DFT results

## NiSi (No. 62), isostructural with MnP, axes chosen so that b < a < c, pulled parallel to [100], only the axial stress nonzero
r²SCAN results
remark: not well converged with the k-mesh, so an early peak may not be real
σ_true (tension, ε = 1%): 1.71 GPa
σ_true (tension, ε = 2.5%): 3.61 GPa
σ_true (tension, ε = 3.1%): 4.44 GPa
σ_true (tension, ε = 3.8%): 5.18 GPa
σ_true (tension, ε = 4.1%): 5.26 GPa

## Si2H6* dissociation to SiH3SiH2* + H* on Si/Ir(111) with 7.8 Si atoms/nm², supercell area of 1.03 nm²
rev-vdW-DF2 results
silicon-hydrogen distance in the activated complex (bond being broken): 1.65 angstrom
modulus of the imaginary harmonic frequency of the transition structure on a rigid slab: 195 cm^-1
net adsorbate charge at the transition state from Bader analysis: -0.09 e
E_ZPE(TS) − E_ZPE(IS): -0.06 eV

## dissociative electron capture by gaseous Ir(C2H4)(CO) to form the Ir(C2H4)⁻ anion and neutral CO
ωB97M-V//ωB97X-D3(BJ) results
remark: not checked against measurements; unsure, as CCSD(T) disagrees; a ground state's spin is unsure; spin-contaminated
E_th (thermochemical, 0 K): 1.77 eV

## Nb2CS MAX phase, r²SCAN geometry
r2SCAN + Boltzmann transport with a constant relaxation time results
remark: this method missed its lab check on Hall coefficients for a constant mean free path; a component's sign depends on the scattering that is assumed; so anisotropic that a polycrystal's value can lie far from the mean
low-field ordinary Hall constant at 295 K for a field applied along the a direction (positive if hole-like): 0.415 ×10⁻¹⁰ m³/C
low-field ordinary Hall coefficient R_H at 295 K for B ∥ c: 1.34 ×10⁻¹⁰ m³/C
ordinary ⟨R_H⟩ (295 K, B → 0, orientation average): 0.724 ×10⁻¹⁰ m³/C

## the gas-phase reaction TaEt4 → TaEt3 + Et
a collision-limit estimate on r2SCAN-D4//PBE0-D3(BJ) results
remark: not checked against measurements; a ground state's spin is unsure
upper limit of log10 k∞ (k∞ in s⁻¹) at 200 °C: -9.9
upper limit of log10 k∞ (k∞ in s⁻¹) at 300 °C: -4.7
upper limit of log10 k∞ (k∞ in s⁻¹) at 400 °C: -1.2

## Gd-doped layered hexagonal GaN (8.33% of cation sites, layers held flat), film constrained in plane to the (0001) net of the wurtzite phase, equibiaxial strain +3%, alloy modeled by one Ga44Gd4N48 SQS
HSE06 on r2SCAN+rVV10 geometries results
remark: this method missed its lab check; 4f levels left out
computed band-gap energy (counting any defect levels): 2.60 eV

## gas-phase reaction SiH2(NMe2)2 → Si(NMe2)2 + H2
ωB97M-V//PBE0-D3(BJ) results
ΔH_rxn at 298 K: 131.7 kJ mol⁻¹
ΔG (298 K, 1 bar): 98 kJ mol⁻¹
ΔG (500 K, 1 bar): 74 kJ mol⁻¹
ΔG (700 K, 1 bar): 48 kJ mol⁻¹

## 3C-SiC (F-43m), P on Si's site next to a vacancy of C, in its lowest form at each charge
HSE results
remark: it may have changed its form; not checked against measurements
charge transition level ε(+2/+1) relative to the VBM at -2% biaxial strain in the (001) plane, most favorable defect orientation: 0.797 eV

## the reaction CH3CHCH* → CH3CCH* + H* on Mo(111)
harmonic transition-state theory on RPBE//rev-vdW-DF2 results
log10 of the rate constant of the forward reaction in s⁻¹ at 200 °C: 7.3
log10 of the rate constant of the forward reaction in s⁻¹ at 300 °C: 8.4
log10 of the rate constant of the forward reaction in s⁻¹ at 400 °C: 9.1
lg(k_rev/s⁻¹) at 300 °C, site-normalised, unit coverages: 3.9

## InP (F-43m) with Te on 3.7% of the P sites (7.3×10²⁰ cm⁻³), periodic array of neutral dopants, at the undoped r2SCAN+rVV10 lattice, no spin-orbit coupling
TASK on r2SCAN geometries results
remark: the same calculation in HSE06 missed its lab check
computed doping-induced band gap change between the host-like band edges: -0.003 eV

## Ta (Im-3m), free-standing 3.98 nm thick (110) film, 17 atomic layers
r²SCAN results
density of states at the Fermi level: 1.19 states/(eV atom)

## gaseous CrOBr2, name: dibromooxochromium
binary-encounter-Bethe (BEB) theory on Hartree-Fock orbitals with an ωB97M-V threshold results
remark: not checked against measurements; its ionization threshold is unsure; Hartree-Fock's electronic state may differ from DFT's
total electron-impact ionization cross section at 12 eV: 0.330 Å²
total electron-impact ionization cross section at 15 eV: 2.12 Å²
total electron-impact ionization cross section at 20 eV: 4.90 Å²
total electron-impact ionization cross section at 30 eV: 8.45 Å²
total electron-impact ionization cross section at 50 eV: 11.1 Å²
total electron-impact ionization cross section at 70 eV: 11.6 Å²

## CuAl in amorphous form, melt-quenched, static structure
LDA + Kubo-Greenwood on PBEsol geometries results
remark: the same calculation in r2SCAN missed its lab check on glasses; a learned potential made the glass
ρ_0: 64.5 micro-ohm cm

## bare W(110), reaction MoO2Cl2 → MoO2Cl2* (between the inhibitors) at a full inhibitor layer of butylphosphonic acid (bound by BuPO3H2 → PC4H10O3* + ½ H2; 5.4 per nm²), less one molecule per cell,, 1.48 nm² cell
rev-vdW-DF2//r2SCAN+rVV10 results
remark: not checked against measurements; the inhibitors move aside, over an unknown barrier; the reference layer relaxed to a lower form
energy change of reaction from isolated reactants to adsorbed products: -2.67 eV

## an adlayer of atomic P on Si-terminated Mo3Si(110), 1.35 nm² cell
RPBE//rev-vdW-DF2 results
remark: not checked against measurements
average formation energy per adsorbed species at 0.7 per square nanometre, relative to PH3 and H2 in the gas phase: -0.97 eV
average formation energy per adsorbed species at 3.0 per square nanometre, relative to PH3 and H2 in the gas phase: -0.97 eV
average formation energy per adsorbed species at 5.9 per square nanometre, relative to PH3 and H2 in the gas phase: -0.66 eV
average formation energy per adsorbed species at 8.9 per square nanometre, relative to PH3 and H2 in the gas phase: -0.55 eV
average formation energy per adsorbed species at 10.3 per square nanometre, relative to PH3 and H2 in the gas phase: -0.45 eV
average formation energy per adsorbed species at 11.8 per square nanometre, relative to PH3 and H2 in the gas phase: -0.34 eV

## amorphous In-Ga mixed oxide with a molar In-to-Ga ratio of 3:1, O atom (bonded to 3 In and 1 Ga; 2.61 Å from the defect) at an O vacancy holding one H (charge -1; as H on metal; the missing O was bonded to 3 In and 1 Ga; nearest metals Ga at 1.3 Å, In at 1.7 Å, In at 2.6 Å, In at 2.6 Å and In at 3.7 Å)
LAK on r2SCAN geometries results
remark: such values missed their lab check; a learned potential made the glass; metals trap two of the electrons, and in HSE06 such forms are almost never as stable as charge +1
¹⁷O QCC (C_Q): 2.53 MHz

## GeAsSe (No. 52), B incorporated on the Se sublattice (BSe)
r2SCAN+rVV10 with HSE06 band edges results
zero-phonon transition energy for hole capture by the q = -1 defect: 1.23 eV
lattice reorganization energy λ (h⁺ capture, initial q = -1): 0.19 eV
⟨ħω⟩ (h⁺ capture, initial q = -1): 23 meV
lower-bound Huang-Rhys factor for capture of a hole by the defect with charge -1: 8.3
classical barrier for nonradiative hole capture in charge state -1: 1.39 eV
emission linewidth at room temperature for hole capture by the -1 charge state: 0.24 eV

## h-BN (No. 194), Ga incorporated on the B sublattice (GaB)
r2SCAN+rVV10 with HSE06 band edges results
remark: may be too deep; the host's gap may be too narrow
transition level ε(2−/0) measured from the VBM: 4.63 eV
transition level ε(2−/0) measured down from the CBM: 0.88 eV

## polar orthorhombic (Pca21) HfO2, (101) film at -2% biaxial strain
r2SCAN+rVV10 results
remark: not checked against measurements
a-axis lattice parameter: 5.229 angstrom
cell length b: 4.918 angstrom
lattice constant c: 5.036 angstrom

## diamond cubic Si (Fd-3m), Ge on Si's site next to interstitial Si, charge -1, spin 1/2, about Cs symmetry, nucleus: Si with 3 Si at 2.29 to 2.47 Å and 1 Ge at 2.50 Å, part of the defect, 2.5 Å from the atom with the most spin
PBEsol on HSE06 geometries results
remark: probably depends on the cell's size; sensitive to the k-mesh; the isotropic part lacks core polarization
isotropic hyperfine interaction with the ²⁹Si nucleus: -9.72 MHz
²⁹Si dipolar hyperfine coupling T (A∥ = a_iso + 2T): -10.6 MHz

## CrCl2⁺ + O + 2e⁻ channel in electron ionization of gaseous CrOCl2
CCSD(T)//ωB97X-D3(BJ) results
remark: not checked against measurements; some of this molecule's thresholds have a large triples correction
E_th (thermochemical, 0 K): 14.66 eV

## sinoite (Si2ON2), Ru incorporated on the Si sublattice (RuSi)
r²SCAN results
remark: this charge state isn't settled
Bader charge on Ru for defect charge state q = +2: 1.82 e
Bader charge on Ru for defect charge state q = -2: 0.83 e

## polar o-phase (Pca21) ZrO2 (001) film with 6 layers of metal ions and vacuum on both sides, polar along c, 1×2 in-plane supercell, 2 ion pairs adsorbed (OH⁻ on the positive side, H⁺ on the negative side), 1 substitutional strontium on zirconium sites and 1 oxygen vacancy per 53 Å² supercell, dopants in the cation plane nearest the negative polar surface
r2SCAN on r2SCAN+rVV10 geometries results
remark: the same calculation in r2SCAN+rVV10 missed its lab check
segregation energy from the film's middle (negative if favorable): -1.492 eV per Sr

## gas-phase ion-pair formation e⁻ + ZnMe2(NCMe) → ZnMe(NCMe)⁺ + CH3⁻ + e⁻, NCMe: acetonitrile
B2GP-PLYP-D3(BJ)//ωB97X-D3(BJ) results
remark: not checked against measurements
E_th (thermochemical, 0 K): 7.88 eV

## Ti at the Σ5 (001) twist grain boundary in fcc Rh, most favorable segregation site, 1 solute per 0.72 nm²
r²SCAN results
distance between the titanium solute and its closest rhodium neighbor: 2.60 angstrom
net Bader charge of the Ti solute: 1.56 e
Voronoi volume of the Ti solute: 13.6 Å^3

## antipolar orthorhombic (Pbca) Hf0.5Zr0.5O2 with Sb on 6.25% of the cation sites and compensating vacancies on 1.56% of the O sites, stress-free, one quasi-random Hf15Zr15Sb2O63 cell
r²SCAN results
remark: not checked against measurements
shortest axis of the pseudocubic unit cell: 5.037 angstrom
pseudocubic lattice parameter b_pc, with a_pc ≤ b_pc ≤ c_pc: 5.105 angstrom
longest pseudocubic lattice constant: 5.271 angstrom

## gas-phase dissociation [(CuCl)2]⁺ → CuCl⁺ + CuCl
ωB97M-V//ωB97X-D3(BJ) results
remark: not checked against measurements
energy change on dissociation at 0 K: 3.23 eV

## Gd-doped polar orthorhombic Hf0.5Zr0.5O2 (Pca2₁) with Gd on 18.8% of cation sites and charge-compensating vacancies on 4.69% of O sites, unstressed, disorder represented by a single Hf13Zr13Gd6O61 quasirandom cell
GGA-PBEsol results
remark: the polar phase is strongly distorted; a more distorted form of the stress-free polar phase is lower
orientationally averaged static dielectric constant, clamped cell: 26.9
static dielectric constant for E ∥ a (long axis), clamped cell: 22.6
ε_b at fixed strain (static): 26.1
static dielectric tensor component ε_33 at fixed strain, with 3 along the polar axis c: 32.2

## Al-doped polar orthorhombic Hf0.5Zr0.5O2 (Pca2₁) with Al on 6.25% of cation sites and charge-compensating vacancies on 1.56% of O sites, (001) film, biaxial strain ε = +1%, one quasi-random cation arrangement in a Hf15Zr15Al2O63 cell
r2SCAN+rVV10 results
effective coordination number of aluminum: 4.9
mean bond distance of Al to its bonded neighbours: 1.898 angstrom
effective coordination number of hafnium: 6.5
mean bond distance of Hf to its bonded neighbours: 2.129 angstrom
effective coordination number of zirconium: 6.4
mean bond distance of Zr to its bonded neighbours: 2.139 angstrom

## the reaction Cu(hfac)(vtms)* → Cu(vtms)* + hfac* on Al-terminated θ-CuAl2(001) precovered with 5.5 CH3 per nm², 1.83 nm² cell, hfac: hexafluoroacetylacetonate, vtms: vinyltrimethylsilane, SiC5H12
harmonic transition-state theory on rev-vdW-DF2 results
remark: this method missed its lab check on clean surfaces' barriers; the surface itself rearranges; the layer rearranges into a higher form than its reference, and a lower one may exist; may be too fast, as any rise to the separated fragments isn't counted
log10 γ (reaction probability per gas-phase collision with the surface, no blocking by the layer, 300 °C): 0.0

## interface model of orthorhombic Hf0.5Zr0.5O2(100) on a-SiO2, Hf atom (bonded to 7 O at 2.04 to 2.28 Å; 2.5 Å from the defect's centre; 1.4 Å into the orthorhombic Hf0.5Zr0.5O2 from the interface) at an O vacancy (charge 0; 0.7 Å into the amorphous SiO2 from the interface) in a stack
PBEsol ΔSCF on HSE06 geometries results
remark: atoms' shifts narrowly missed their lab check; one small model of the interface; the alloy is an ordered stand-in; atoms move off their sites; the frozen core made Hf's shifts 21% too large in test molecules
Hf 4f CLS vs. the same atom with the defect absent: -0.18 eV
initial-state contribution to the Hf 4f core-level shift relative to the same atom without the defect: -0.20 eV
final-state contribution to the Hf 4f core-level shift relative to the same atom without the defect: 0.02 eV

## formation of NH* and C* from CNH* on the Si-terminated (021) facet of TiSi2 in the C49 structure (axis convention a < c < b)
rev-vdW-DF2 results
remark: this method missed its lab check
activation barrier relative to the adsorbed reactant: 0.72 eV